Within r2SCAN, v_Al-mediated Ca_Al diffusion in theta-aluminium oxide (path: the lowest for long-range travel along one line, charge -4) (remark: depends on the cell's size; a rival form or path lies close; it may have changed its form; not checked against measurements) is found to have a migration barrier at +2% biaxial strain in the (001) plane of 2.211 eV.